formula & case & method & remark & result \\
\hline
bimolecular gas-phase exchange WO(C2H5)F3 + Zn(C2H5)2 → WO(C2H5)2F2 + Zn(C2H5)F & - & transition-state theory with Eckart tunneling on ωB97M-V//ωB97X-D3(BJ) & not checked against measurements; overstated, as the saddle lies below the reactants & log10 of the high-pressure-limit rate constant (cm³ molecule⁻¹ s⁻¹) at 100 °C -16.1; log10 of the high-pressure-limit rate constant (cm³ molecule⁻¹ s⁻¹) at 200 °C -16.2; log10 of the high-pressure-limit rate constant (cm³ molecule⁻¹ s⁻¹) at 300 °C -16.2; log10 of the high-pressure-limit rate constant (cm³ molecule⁻¹ s⁻¹) at 400 °C -16.2 \\
homogeneous gas-phase protolytic reaction between Al(CH3)2(NH2) and NH3 producing Al(CH3)(NH2)2 and CH4 & - & transition-state theory with Eckart tunneling on ωB97M-V//ωB97X-D3(BJ) & this method missed its lab check on rates & log10 of the high-pressure-limit rate constant (cm³ molecule⁻¹ s⁻¹) at 100 °C -18.2; log10 of the high-pressure-limit rate constant (cm³ molecule⁻¹ s⁻¹) at 200 °C -17.2; log10 of the high-pressure-limit rate constant (cm³ molecule⁻¹ s⁻¹) at 300 °C -16.4; log10 of the high-pressure-limit rate constant (cm³ molecule⁻¹ s⁻¹) at 400 °C -15.8 \\
the gas-phase protolysis Si(CH3)2(N(CH3)2)(OCH3) + CH3OH → Si(CH3)(N(CH3)2)(OCH3)2 + CH4 & - & transition-state theory with Eckart tunneling on r²SCAN-D4//ωB97X-D3(BJ) & the same calculation in ωB97M-V missed its lab check on rates & log10 of the high-pressure-limit rate constant (cm³ molecule⁻¹ s⁻¹) at 100 °C -37.6; log10 of the high-pressure-limit rate constant (cm³ molecule⁻¹ s⁻¹) at 200 °C -33.0; log10 of the high-pressure-limit rate constant (cm³ molecule⁻¹ s⁻¹) at 300 °C -30.0; log10 of the high-pressure-limit rate constant (cm³ molecule⁻¹ s⁻¹) at 400 °C -27.8 \\
gas-phase protolysis Ru(dmpd)2 + N2H4 → Ru(NH2NH)(dmpd) + Hdmpd & Hdmpd: 2,4-dimethyl-1,3-pentadiene, dmpd: 2,4-dimethylpentadienyl & transition-state theory with Eckart tunneling on PW6B95-D3(BJ)//ωB97X-D3(BJ) & the same calculation in ωB97M-V missed its lab check on rates & log10 of the high-pressure-limit rate constant (cm³ molecule⁻¹ s⁻¹) at 100 °C -24.4; log10 of the high-pressure-limit rate constant (cm³ molecule⁻¹ s⁻¹) at 200 °C -22.4; log10 of the high-pressure-limit rate constant (cm³ molecule⁻¹ s⁻¹) at 300 °C -21.0; log10 of the high-pressure-limit rate constant (cm³ molecule⁻¹ s⁻¹) at 400 °C -20.0 \\
bimolecular gas-phase exchange SiH3N(CH3)2 + SnCl4 → SiH2ClN(CH3)2 + SnHCl3 & - & transition-state theory with Eckart tunneling on r²SCAN-D4//ωB97X-D3(BJ) & not checked against measurements & log10 of the high-pressure-limit rate constant (cm³ molecule⁻¹ s⁻¹) at 100 °C -25.0; log10 of the high-pressure-limit rate constant (cm³ molecule⁻¹ s⁻¹) at 200 °C -22.9; log10 of the high-pressure-limit rate constant (cm³ molecule⁻¹ s⁻¹) at 300 °C -21.5; log10 of the high-pressure-limit rate constant (cm³ molecule⁻¹ s⁻¹) at 400 °C -20.5 \\
homogeneous gas-phase protolytic reaction between WHF5 and H2 producing WH2F4 and HF & - & transition-state theory with Eckart tunneling on PBE0-D3(BJ)//ωB97X-D3(BJ) & the same calculation in ωB97M-V missed its lab check on rates & log10 of the high-pressure-limit rate constant (cm³ molecule⁻¹ s⁻¹) at 100 °C -26.2; log10 of the high-pressure-limit rate constant (cm³ molecule⁻¹ s⁻¹) at 200 °C -23.3; log10 of the high-pressure-limit rate constant (cm³ molecule⁻¹ s⁻¹) at 300 °C -21.4; log10 of the high-pressure-limit rate constant (cm³ molecule⁻¹ s⁻¹) at 400 °C -20.0 \\
reaction of Sb(N(CH3)2)3 with AlH3 in the gas phase to give SbH(N(CH3)2)2 and AlH2(N(CH3)2) & - & transition-state theory with Eckart tunneling on r²SCAN-D4//ωB97X-D3(BJ) & not checked against measurements; in ωB97M-V at 300 °C it's limited by collisions, so only an upper bound; overstated, as the saddle lies below the reactants; the pair may be trapped as a complex & log10 of the high-pressure-limit rate constant (cm³ molecule⁻¹ s⁻¹) at 100 °C -9.4; log10 of the high-pressure-limit rate constant (cm³ molecule⁻¹ s⁻¹) at 200 °C -9.3; log10 of the high-pressure-limit rate constant (cm³ molecule⁻¹ s⁻¹) at 300 °C -9.3; log10 of the high-pressure-limit rate constant (cm³ molecule⁻¹ s⁻¹) at 400 °C -9.2 \\
the gas-phase ligand exchange SiH2I2 + SiCl(CH3)3 → SiH2ClI + SiI(CH3)3 & - & transition-state theory with Eckart tunneling on r²SCAN-D4//ωB97X-D3(BJ) & not checked against measurements & log10 of the high-pressure-limit rate constant (cm³ molecule⁻¹ s⁻¹) at 100 °C -38.1; log10 of the high-pressure-limit rate constant (cm³ molecule⁻¹ s⁻¹) at 200 °C -33.2; log10 of the high-pressure-limit rate constant (cm³ molecule⁻¹ s⁻¹) at 300 °C -30.0; log10 of the high-pressure-limit rate constant (cm³ molecule⁻¹ s⁻¹) at 400 °C -27.8 \\
the gas-phase ligand exchange Hf(N(CH3)2)4 + SiH2I2 → Hf(N(CH3)2)3I + SiH2IN(CH3)2 & - & transition-state theory with Eckart tunneling on r²SCAN-D4//ωB97X-D3(BJ) & not checked against measurements; overstated, as the saddle lies below the reactants & log10 of the high-pressure-limit rate constant (cm³ molecule⁻¹ s⁻¹) at 100 °C -15.4; log10 of the high-pressure-limit rate constant (cm³ molecule⁻¹ s⁻¹) at 200 °C -15.8; log10 of the high-pressure-limit rate constant (cm³ molecule⁻¹ s⁻¹) at 300 °C -16.0; log10 of the high-pressure-limit rate constant (cm³ molecule⁻¹ s⁻¹) at 400 °C -16.2 \\
gas-phase reaction Al(CH3CH(CH3)O)(CH3)2 + SiCl(OSiH3)3 → Al(CH3CH(CH3)O)(CH3)Cl + Si(CH3)(OSiH3)3 & second reactant: a molecular model of a chloride; surface modeled: silica & transition-state theory with Eckart tunneling on PBE0-D3(BJ)//ωB97X-D3(BJ) & not checked against measurements; the pair has a much lower bound form, so the molecule may stay on the site instead; another of the model's groups binds in the highest saddle, which may lie too low & log10 of the high-pressure-limit rate constant (cm³ molecule⁻¹ s⁻¹) at 100 °C -25.7; log10 of the high-pressure-limit rate constant (cm³ molecule⁻¹ s⁻¹) at 200 °C -24.2; log10 of the high-pressure-limit rate constant (cm³ molecule⁻¹ s⁻¹) at 300 °C -23.1; log10 of the high-pressure-limit rate constant (cm³ molecule⁻¹ s⁻¹) at 400 °C -22.3 \\
bimolecular gas-phase O-transfer step from CuI + N2O to CuOI + N2 & - & transition-state theory with Eckart tunneling on PW6B95-D3(BJ)//ωB97X-D3(BJ) & the same calculation in ωB97M-V missed its lab check on rates; spin-contaminated; a lower saddle may exist; needs a change of spin, so may be far slower; a far lower saddle may exist & log10 of the HPL rate coefficient (cm³ molecule⁻¹ s⁻¹) on the singlet PES at 100 °C -28.9; log10 of the HPL rate coefficient (cm³ molecule⁻¹ s⁻¹) on the singlet PES at 200 °C -25.3; log10 of the HPL rate coefficient (cm³ molecule⁻¹ s⁻¹) on the singlet PES at 300 °C -23.0; log10 of the HPL rate coefficient (cm³ molecule⁻¹ s⁻¹) on the singlet PES at 400 °C -21.3 \\
bimolecular gas-phase abstraction step GeH3 + SnCl4 → GeH3Cl + SnCl3 & - & transition-state theory with Eckart tunneling on r²SCAN-D4//ωB97X-D3(BJ) & - & log10 of the high-pressure-limit rate constant (cm³ molecule⁻¹ s⁻¹) at 100 °C -10.8; log10 of the high-pressure-limit rate constant (cm³ molecule⁻¹ s⁻¹) at 200 °C -11.1; log10 of the high-pressure-limit rate constant (cm³ molecule⁻¹ s⁻¹) at 300 °C -11.2; log10 of the high-pressure-limit rate constant (cm³ molecule⁻¹ s⁻¹) at 400 °C -11.3 \\